Computed values

Ti2VO4 [P-1] was studied in r2SCAN+U, where its incompressibility equals 148 GPa.